Calculated properties

LiMgSeI (#160); DFT-PBEsol; C$_{13}$ 18.86 GPa; C$_{33}$ 43.55 GPa; C$_{44}$ 6.94 GPa; VRH Poisson's ratio 0.354; longitudinal wave velocity of the polycrystalline aggregate 3.520 km s⁻¹; S-wave velocity of the polycrystalline material 1.673 km s⁻¹
stannite Cu$_2$ZnSiS$_4$; DFT-PBEsol; C$_{13}$ 75.82 GPa; C$_{33}$ 122.0 GPa; C$_{44}$ 51.36 GPa; VRH Poisson's ratio 0.320; longitudinal wave velocity of the polycrystalline aggregate 5.862 km s⁻¹; S-wave velocity of the polycrystalline material 3.013 km s⁻¹